Computed values

HSE06-D3(BJ)//r2SCAN+rVV10 gives the reaction Al* + F* + SiBr4(g) → AlBr* + SiFBr3(g) at a top Al atom (originally bonded to 3 F and 3 O) on fluorinated alpha-Al2O3(0001), 10.2 F/nm² (rebuilt surface, 1.37 nm² simulation cell) (remark: not checked against measurements; the surface has many rebuilt forms, and lower ones may exist) a reaction energy for uptake of the ligand of -0.66 eV.
r²SCAN gives the cadmium-vacancy pair (Cd_{In}–V_{P}) in zinc-blende InP (charge state +2) a mean QTAIM charge q(P) of 3 atoms 3.1 Å from the centre of the defect of -0.81 e, a mean QTAIM charge q(In) of 3 atoms 3.9 Å from the centre of the defect of 0.76 e, a mean QTAIM charge q(In) of 3 atoms 4.3 Å from the centre of the defect of 0.83 e, a mean QTAIM charge q(P) of 2 atoms 4.5 Å from the centre of the defect of -0.80 e, a mean QTAIM charge q(In) of 3 atoms 5.1 Å from the centre of the defect of 0.82 e and a mean QTAIM charge q(P) of 3 atoms 5.5 Å from the centre of the defect of -0.81 e.